Compound  Case  Functional  Remark  Core-level Al 2p3/2 binding energy (from the vacuum level of the adsorbate-free surface, calibrated to one measured line) [eV]
clean (0001)-oriented α-Al2O3 surface  surface Al atom (bonded to 3 O, and to Cl of the adsorbate; 0.3 Å above the adsorbate-free surface's top heavy atom) beside reacted SiMeCl3 (split into CH3Cl2Si (on Al and O) and Cl (on Al)), coverage 0.73 per nm²  HSE06 ΔSCF on r2SCAN+rVV10 geometries  its lab check passed, but had no case like this; its calibration, in a metal, may not carry over; other products may be lower  78.81